First-principles data

Formula, System, Theory, Remark, Result
"methylated amorphous SiO2 as a model for SiOCH, with 2.8 Si–CH3 nm⁻² and 1.4 OH nm⁻²", "reaction O-H* + Ru(EtCp)2 → O-Ru(EtCp)* + EtCpH (Ru(EtCp)2 = bis(ethylcyclopentadienyl)ruthenium) at a full inhibitor layer of acetic acid (bound by AcOH + OH* → C2H3O2* + H2O; 0.7 per nm²), 1.45 nm² cell, gas at 10 Pa", transition-state theory on r2SCAN+rVV10, not checked against measurements; one patch of a glass that a learned potential made; the slab may have a lower form; with estimated vibrations, log10 k_des (k_des in s⁻¹) for the gaseous product at 250 °C 5.4; log10 of the reaction probability at 250 °C -23.6
S substituting for Si at the coincidence interface of B20 CoSi(001) with Ru(0001), "one solute atom per 0.96 nm², matched at 5:15 surface cells, rotated by 11.6°, Ru strained by 2.5% and -1.4%", r2SCAN, "this method missed its lab check; an idealized interface, with no sites tried inside the Ru; the host has moments that may be an artifact; the interface was relaxed in a higher electronic state; the conductor would break within itself first", "ΔW_sep per solute atom (Rice-Wang), solute on the Ru fracture surface, negative for embrittlement -1.61 eV; Δ(2γ_int), solute on the Ru fracture surface -0.27 J m-2"